Mn5Al2 (R-3m)
functional: PBEsol
remark: doubtful
computed band gap E_g: 0.0 eV

MgScPtAg (F4̄3m, no. 216)
functional: LDA
E_f: -0.7 eV atom⁻¹

Pd₃Al (P6₃/mmc, no. 194)
functional: PBEsol
E_f: -0.6 eV atom⁻¹

CoPt3Si8 (Pm-3m)
functional: HISS
bulk elastic modulus: 194 GPa

AlInV2O8 (C2/m)
functional: AM05
volume per atom: 12 Å3/atom

wurtzite BeS (P63mc)
functional: r2SCAN+rVV10
volume per atom: 14 Å3/atom

VWS4 (Amm2), on the lattice of NbWS4
functional: HSE06+D3(BJ)
remark: doubtful
electronic density of states near the Fermi level (within about 0.2 eV): 0.057 states/eV per atom
spin polarisation near the Fermi level: 65.84 %
largest atomic spin magnetic moment: 1.087 Bohr magnetons

ScAgZnAl (F4̄3m, no. 216)
functional: MACE-MPA-0 (machine-learned potential)
bulk elastic modulus: 84 GPa